Simulation summary

Compound  System  Functional  Remark  Log10 of the equilibrium fractional coverage by the intact molecule, ignoring reactions (250 °C)
methylated amorphous SiO2 (a model of SiOCH), with 2.8 Si-CH3 and 1.4 OH per nm²  tricarbonyl(trimethylenemethane)ruthenium adsorbed on a full inhibitor layer of butyltrihydroxysilane (bound by Si(nBu)(OH)3 → SiC4H11O3* + H*; 2.8 per nm²), 1.45 nm² cell, gas at 10 Pa  transition-state theory on HSE06-D3(BJ)//r2SCAN+rVV10  not checked against measurements; one patch of a glass that a learned potential made; the slab may have a lower form; with estimated vibrations  -8.8